We ran TASK on a regular Si-Si bond with added 2 H near the interface of SiO2 on Si(001) (model 2) (1.9 Å into the Si from interface 1) (remark: one site in one model; shallow levels aren't counted; the defect moves or rebonds away from this site) and found that its charge state stable for all Fermi levels in the Si band gap is 0.00 e. We ran HSE06 on a Si dangling bond (backed by two N and one O) with added F near the interface of Si4O5N2 on Si(001) (at a depth of 1.9 Å in amorphous Si4O5N2 from interface 1) (remark: one site in one model; shallow levels aren't counted; a lower structure may be missing) and found that its charge state stable for all Fermi levels in the Si band gap is 0.00 e.